First-principles data

Within ωB97M-V/SMD//B3LYP-D4 with no outer waters, [IrCl(H2O)5]³⁺ in aqueous solution (S = 1/2 state in an octahedral environment) is found to have a Wiberg bond order from Ir to Cl of 0.91, a lowest Wiberg bond order from Ir to water of 0.37 and a highest Wiberg bond order from Ir to water of 0.47.

Within r²SCAN+rVV10, a short-circuited metal-ferroelectric-metal capacitor of P4mm PbTiO3(001) with RuO2-terminated SrRuO3(001) as the metal (17 cation planes thick, ending in PbO, cubic perovskite SrRuO3 strained to fit the film, abrupt single-domain model, with Sr in place of all the outermost cations at its top interface, polarized away from the top interface, planes counted from the interface that the polarization points away from) (remark: not checked against measurements) is found to have a mean cation Bader charge in cation plane 7 of 1.44 e, a mean cation Bader charge in cation plane 8 of 2.32 e, a mean cation Bader charge in cation plane 9 of 1.44 e, a mean cation Bader charge in cation plane 10 of 2.32 e, a mean cation Bader charge in cation plane 11 of 1.44 e and a mean cation Bader charge in cation plane 12 of 2.32 e.